Computed values

## ReO3-type aluminium trifluoride, point defect Ti_Al, substitution level 1/8
PBE results
total magnetic moment per cell: 1 μB
highest spin magnetic moment among all atomic sites: 0.712 μB

## Mg3ZnO4 (Pm-3m), point defect Al_Zn, substitution level 1/4
LAK results
remark: doubtful
total magnetic moment per cell: 0.344 μB
highest spin magnetic moment among all atomic sites: 0.039 μB

## InGaS2 (P63mc)
r2SCAN+D3(BJ) results
remark: doubtful: it includes the strain energy of another functional's geometry
formation energy: -0.77 eV atom⁻¹

## Ru3RhAl4 (Im-3m), neutral point defect V_Al, simulation box of 32 atoms
vdW-DF-cx results
DOS within ~0.4 eV of EF: 0.740 states/eV per atom

## AgAl(001) surface (I41/amd), 8.4 Å thick
PBE results
workfunction: 4.45 eV

## In2Ga(001) surface (I4/mmm), 18.9 Å thick
PBEsol results
E_surf: 0.49 J/m^2

## In2Ga2Sb3P (R3m)
HSE06 results
computed band-gap energy: 0.00 eV

## PtMoSe3Te (P3m1), point defect As_Te, substitution level 1/4
LDA results
remark: doubtful: it includes the strain energy of another functional's geometry
ΔE_sub: 0.26 eV